DFT results

## H_i defect near the interface of nitrided SiO<sub>2</sub> on the (11-20) face of 4H-SiC, 0.2 Å into the 4H-SiC from interface 1, bonded to 1 N at charge +1, bonded to 1 Si at charge -1
HISS results
remark: one site in one model; shallow levels aren't counted
stable charge state at the VBM of 4H-SiC: 1 e
q(E<sub>F</sub> = E<sub>C</sub>), 4H-SiC: -1 e